DFT results

With DFT (r2SCAN), we obtain for P on Si's site next to Ti on Si's site in 4H-SiC (space group P63mc) (4H polytype, charge +1, C1 symmetry, atom: the defect's P, with 4 C as neighbours) an on-site force constant along the stiffest axis (all other atoms fixed) of 32.1 eV/Å², an on-site force constant along the intermediate principal axis (all other atoms fixed) of 30.0 eV/Å² and a smallest eigenvalue of the on-site force-constant matrix with all other atoms held fixed of 29.2 eV/Å².